formula & system & method & remark & +1/0 trap level above the Si$_{0.75}$Ge$_{0.25}$ valence band edge [eV] & 0/-1 trap level above the Si$_{0.75}$Ge$_{0.25}$ valence band edge [eV] \\
\hline
interstitial H near the interface of SiO2 on Si0.75Ge0.25(110) strained to Si & 2.2 Å into the Si0.75Ge0.25 from interface 1, bonded to 2 Si at charge +1, bonded to 1 Si at charge -1 & TASK & one site in one model; the same calculation in HSE06 missed its lab check & 0.12 & 0.68 \\